Simulation summary

1. LaMg₂(111)/hexagonal gallium nitride (10-10): r2SCAN+rVV10 (remark: this method failed a lab check: work of separation) work of interfacial separation 2.73 J/m2
2. LaMg(100)/niobium diantimonide (20-1): r2SCAN+rVV10 work of interfacial separation 2.25 J/m2, shortest interatomic distance across the interface 3.01 Å, work function of LaMg minus that of NbSb₂ -2.25 eV
3. IrSn on 3C-SiC(001): r2SCAN with HSE06 band edges (remark: this method failed its lab check) n-type Schottky barrier 0.94 eV, p-type Schottky barrier 1.28 eV
4. indium oxyfluoride (100)/gallium phosphide (110): r2SCAN+rVV10 with HSE06 band edges valence band offset Ev(InOF) − Ev(GaP) -3.02 eV, conduction band offset Ec(InOF) − Ec(GaP) -2.09 eV
5. crystalline Ir3Al on amorphous HfSiO4 with 7 O/nm² between them: r2SCAN with HSE06 band edges (remark: a learned potential made the glass; doubtful) p-type Schottky barrier 3.525 eV
6. largely disordered lanthanum/a-HfO₂ interface, interfacial oxygen 4.5 nm⁻²: r²SCAN (remark: a learned potential made the glass) separated-electrode WF 2.751 eV
7. erbium monosilicide in contact with silicon(110), with Ga segregation: r2SCAN with HSE06 band edges (remark: this method failed its lab check; 4f levels left out) n-type Schottky barrier 0.58 eV, p-type Schottky barrier 0.54 eV
8. 2D heterostructure hafnium disulfide/CdPSe₃: r2SCAN+rVV10 with HSE06 band edges (remark: this method failed a lab check: barrier for holes) valence band offset Ev(CdPSe₃) − Ev(HfS₂) 0.622 eV
9. RhW/a-SiO₂ interface: r²SCAN (remark: a learned potential made the glass) effective work function of the metal on the dielectric 4.357 eV, separated-electrode WF 4.451 eV, unrelaxed work of adhesion 0.924 J/m2
10. lead titanate/potassium niobate heterojunction, coherently strained to (001)-oriented SrTiO₃: a dielectric-dependent hybrid + SOC (remark: this method failed a lab check: barrier for electrons) conduction band offset Ec(KNbO₃) − Ec(PbTiO₃) -0.537 eV
11. lanthanum disilicide in contact with β-Ga₂O₃(001): r²SCAN γ_int -1.90 J/m2
12. R-3m As(0001) on P63/mmc WS2(0001): r2SCAN+rVV10 (remark: this method failed a lab check: work of separation) work of interfacial separation 0.30 J/m2